DFT results

[LC-ωPBE] a Ge dangling bond (backed by three O) near the interface of nitrided GeO2 on Ge(001), 5.1 Å into the amorphous GeO2 from interface 1, total charge 0, reaction: Ge• + H2O → Ge-OH + H (remark: one path at one site in one model; the released atom ends up bonded, not free; an end point may not be fully relaxed; the path dips below its end; not checked against measurements): reaction energy (final less initial state) = -0.04 eV
[RPBE on rescaled rev-vdW-DF2 geometries] one Zr solute atom at a substitutional site 2.0 Å under the FM Ni(111) surface (remark: the same calculation in rev-vdW-DF2 missed its lab check on pure metals): substitution energy (Zr taken from solid Zr, Ni returned to ferromagnetic solid Ni) = -1.14 eV, segregation energy (from the like site 4.0 Å deep, negative if this site is favored) = -0.33 eV